Computed values

When La₂MgNiO₆ (space group R3̄, No. 148) is calculated with r2SCAN + spin-orbit coupling, the spin-splitting energy ΔE (VB) is 0.00 meV, the linear spin-splitting coefficient for holes is 0.00 eV Å, the spin splitting of the conduction band is 0.00 meV and the spin-splitting coefficient α for conduction electrons is 0.00 eV Å.